## Fe4TiSi3 in P4/mmm, As substituting for Si (site 1 of 3), 1 in 12
r2SCAN+rVV10 results
energy of substitution: 2.31 eV